Calculated properties

Task: estimate the PET-MAD-S 1.6 (machine-learned potential) result for RhGaS (Pmn21) (+2% uniaxial strain along [010]).
Answer: wavenumber of the lowest-lying optical phonon at the Brillouin zone centre (negative if imaginary) 89.06 cm-1

Task: estimate the r2SCAN meta-GGA result for TlAlPAs (P-4m2, #115).
Answer: wavenumber of the lowest-lying optical phonon at the Brillouin zone centre (negative if imaginary) 37.68 cm-1

Q: What does r2SCAN meta-GGA give for Cu2HgGeS2Te2 (C2, #5) (+1% biaxial strain in the (010) plane)?
A: The wavenumber of the lowest-lying optical phonon at the Brillouin zone centre (negative if imaginary) is 39.28 cm-1.

Q: What does DFT (PBEsol) give for Cu2Ga3 (P-3m1, #164) (on the lattice of Cu2Al3)?
A: The wavenumber of the lowest-lying optical phonon at the Brillouin zone centre (negative if imaginary) is 95.77 cm-1.

Task: estimate the r2SCAN meta-GGA result for PbB2SnO6 (R-3, #148) (+2% uniaxial strain along [0001]).
Answer: wavenumber of the lowest-lying optical phonon at the Brillouin zone centre (negative if imaginary) 81.20 cm-1, ε_∞ (isotropic average) 3.684, mean long-wavelength refractive index 1.919 and double refraction (n_e − n_o) -0.073

Task: estimate the HSE06 hybrid DFT result for GaAlAsSb (Pmc2_1, #26) (+1% biaxial strain in the (100) plane).
Answer: wavenumber of the lowest-lying optical phonon at the Brillouin zone centre (negative if imaginary) 55.48 cm-1

Q: What does r2SCAN+D3(BJ) give for GaAlWO6 (P-31c, #163) (on the lattice of InAlWO6)?
A: The wavenumber of the lowest-lying optical phonon at the Brillouin zone centre (negative if imaginary) is -87.54 cm-1, the ε_∞ (isotropic average) is 4.905, the mean long-wavelength refractive index is 2.215 and the double refraction (n_e − n_o) is -0.122.

Q: What does DFT (PBEsol) give for BaGaAlSe4 (P4/nbm, #125) (-1.5% biaxial strain in the (001) plane)?
A: The wavenumber of the lowest-lying optical phonon at the Brillouin zone centre (negative if imaginary) is 30.49 cm-1.

Q: What does PET-OMAD-S (machine-learned potential) give for SnGe8Si3 (P3m1, #156)?
A: The wavenumber of the lowest-lying optical phonon at the Brillouin zone centre (negative if imaginary) is 36.65 cm-1.

Q: What does MACE-MPA-0 (machine-learned potential) give for In4BiSb3 (I4mm, #107) (at 1 GPa)?
A: The wavenumber of the lowest-lying optical phonon at the Brillouin zone centre (negative if imaginary) is 32.84 cm-1.

Task: estimate the HSE06 hybrid DFT result for SrMnCoP2 (I-4m2, #119).
Answer: wavenumber of the lowest-lying optical phonon at the Brillouin zone centre (negative if imaginary) 121.3 cm-1

Task: estimate the DFT (PBEsol) result for CsIrSe2 (R3m, #160).
Answer: wavenumber of the lowest-lying optical phonon at the Brillouin zone centre (negative if imaginary) 62.43 cm-1

Q: What does MACE-MPA-0 (machine-learned potential) give for Ga3AlAs2Sb2 (R3m, #160) (-1% uniaxial strain along [1-100])?
A: The wavenumber of the lowest-lying optical phonon at the Brillouin zone centre (negative if imaginary) is 40.35 cm-1.

Task: estimate the MACE-MPA-0 (machine-learned potential) result for BaSrCu3O5 (Amm2, #38) (-2% biaxial strain in the (001) plane).
Answer: wavenumber of the lowest-lying optical phonon at the Brillouin zone centre (negative if imaginary) 48.81 cm-1

Q: What does PET-OMat-S (machine-learned potential) give for Ag3Ga (Pm-3m, #221) (+1.6% biaxial strain in the (111) plane, other dimensions held)?
A: The wavenumber of the lowest-lying optical phonon at the Brillouin zone centre (negative if imaginary) is 65.68 cm-1.

Q: What does DFT (PBEsol) give for NbPt2Ni (I-4m2, #119)?
A: The wavenumber of the lowest-lying optical phonon at the Brillouin zone centre (negative if imaginary) is 131.1 cm-1, the basal-plane resistivity due to electron-phonon scattering at 300 K is 17.02 μΩ·cm, the phonon-limited electrical resistivity ρ_c at 300 K is 17.76 μΩ·cm, the electron-phonon coupling constant λ is 0.303 and the electron mean free path (EMFP) at 300 K is 8.451 nm.

Task: estimate the DFT (PBEsol) result for CaPt3Ga4 (P4/mmm, #123).
Answer: wavenumber of the lowest-lying optical phonon at the Brillouin zone centre (negative if imaginary) 58.54 cm-1, basal-plane resistivity due to electron-phonon scattering at 300 K 15.30 μΩ·cm, phonon-limited electrical resistivity ρ_c at 300 K 21.89 μΩ·cm, electron-phonon coupling constant λ 0.550 and electron mean free path (EMFP) at 300 K 6.888 nm

Q: What does r2SCAN meta-GGA give for Ir2Ni4In2BC (I4/mmm)?
A: The wavenumber of the lowest-lying optical phonon at the Brillouin zone centre (negative if imaginary) is 54.67 cm-1.

Q: What does DFT (PBEsol) give for CdMg4SSe4 (I-4m2, #119)?
A: The wavenumber of the lowest-lying optical phonon at the Brillouin zone centre (negative if imaginary) is 40.87 cm-1.

Q: What does PET-OMat-S (machine-learned potential) give for InGa2AlN2As2 (Pm, #6) (at 6 GPa)?
A: The wavenumber of the lowest-lying optical phonon at the Brillouin zone centre (negative if imaginary) is 51.03 cm-1.

Task: estimate the DFT (PBEsol) result for LaZrAs (P4/nmm, #129).
Answer: wavenumber of the lowest-lying optical phonon at the Brillouin zone centre (negative if imaginary) 83.61 cm-1, basal-plane resistivity due to electron-phonon scattering at 300 K 37.05 μΩ·cm, phonon-limited electrical resistivity ρ_c at 300 K 82.68 μΩ·cm, electron-phonon coupling constant λ 0.236 and electron mean free path (EMFP) at 300 K 6.452 nm

Task: estimate the r2SCAN meta-GGA result for CuAgIn2S4 (I-4).
Answer: wavenumber of the lowest-lying optical phonon at the Brillouin zone centre (negative if imaginary) 47.61 cm-1

Q: What does r2SCAN meta-GGA give for Rb2LiIrBr6 (P-3m1, #164)?
A: The wavenumber of the lowest-lying optical phonon at the Brillouin zone centre (negative if imaginary) is 25.95 cm-1, the ε_∞ (isotropic average) is 3.282, the mean long-wavelength refractive index is 1.812 and the double refraction (n_e − n_o) is -0.011.

Task: estimate the HSE06 hybrid DFT result for AlB2-type VB2 (+4.5% shear strain between [0001] and [1-100]).
Answer: wavenumber of the lowest-lying optical phonon at the Brillouin zone centre (negative if imaginary) 444.9 cm-1

Q: What does PET-OMAD-S (machine-learned potential) give for YHfAu4 (P4/mmm, #123)?
A: The wavenumber of the lowest-lying optical phonon at the Brillouin zone centre (negative if imaginary) is 60.64 cm-1.

Q: What does DFT (PBEsol) give for YSF (Pnma, #62) (-1% biaxial strain in the (001) plane)?
A: The wavenumber of the lowest-lying optical phonon at the Brillouin zone centre (negative if imaginary) is 41.60 cm-1, the ε_∞ (isotropic average) is 4.650 and the mean long-wavelength refractive index is 2.156.

Q: What does PET-MAD-S 1.6 (machine-learned potential) give for KLaPbF6 (P3, #143)?
A: The wavenumber of the lowest-lying optical phonon at the Brillouin zone centre (negative if imaginary) is 19.47 cm-1.

Task: estimate the DFT-LDA result for NaPS (P21/m).
Answer: wavenumber of the lowest-lying optical phonon at the Brillouin zone centre (negative if imaginary) -122.0 cm-1

Task: estimate the DFT (PBEsol) result for K2NiF4-type Ba2SnO4 (-1% uniaxial strain along [110]).
Answer: wavenumber of the lowest-lying optical phonon at the Brillouin zone centre (negative if imaginary) 85.04 cm-1, ε_∞ (isotropic average) 4.397 and mean long-wavelength refractive index 2.097

Task: estimate the DFT (PBEsol) result for HfTi5Mo2Ga4 (C2/m, #12) (+2.4% biaxial strain in the (001) plane).
Answer: wavenumber of the lowest-lying optical phonon at the Brillouin zone centre (negative if imaginary) 81.14 cm-1

Task: estimate the DFT (PBEsol) result for CuGaW2O6 (R3, #146) (+0.8% biaxial strain in the (0001) plane).
Answer: wavenumber of the lowest-lying optical phonon at the Brillouin zone centre (negative if imaginary) -178.2 cm-1

Task: estimate the Stillinger-Weber (force field) result for CdHg3ZnSe5 (Imm2, #44) (at 4 GPa).
Answer: wavenumber of the lowest-lying optical phonon at the Brillouin zone centre (negative if imaginary) 38.10 cm-1